Simulation summary

an isolated pair of neutral Ti and Sb atoms, lowest electronic state found, relative to the separate atoms
functional: scalar-relativistic LDA
remark: not checked against measurements
interaction energy at a separation of 2 Å: -1.524 eV
interaction energy at a separation of 2.2 Å: -3.152 eV
interaction energy at a separation of 2.4 Å: -3.466 eV